Simulation summary

At the r²SCAN level, a Zn atom (bonded to 3 O; 3.88 Å from the defect) at an O vacancy holding one H (charge -1; as H on metal; the missing O was bonded to 1 Ga and 2 Zn; nearest metals Zn at 1.6 Å, Ga at 1.7 Å, Zn at 2.1 Å, Zn at 2.8 Å and Zn at 3.7 Å) in low-density a-InGaZnO$_4$ (ρ = 5.24 g/cm³) (remark: such values missed their lab check; a learned potential made the glass; it may ionize in a larger cell; metals trap two of the electrons, and in HSE06 such forms are almost never as stable as charge +1) shows a nuclear quadrupole coupling constant C_Q of ⁶⁷Zn of 51.7 MHz and an asymmetry η$_Q$ of the quadrupole coupling tensor of 0.47.

According to r²SCAN, a Zn atom (bonded to 4 O; 3.59 Å from the defect) at an O vacancy (charge +2; the missing O was bonded to 1 Ga and 3 Zn; nearest metals Zn at 1.8 Å, Zn at 2.3 Å, Zn at 2.3 Å, Ga at 2.3 Å and Ga at 3.2 Å) in amorphous In-Ga-Zn oxide (In:Ga:Zn = 1:1:4) (remark: such values missed their lab check; a learned potential made the glass; includes a lasting rearrangement of the glass) has a nuclear quadrupole coupling constant C_Q of ⁶⁷Zn of 16.3 MHz and an asymmetry η$_Q$ of the quadrupole coupling tensor of 0.30.